According to DFT-PBEsol, TiTa2Ge2 in P4/mbm has a formation energy of -0.5 eV per atom.
At the DFT-PBEsol level, Y$_2$GaAlN$_4$ in C2/m, no. 12 shows a volume of 12 Å³ per atom.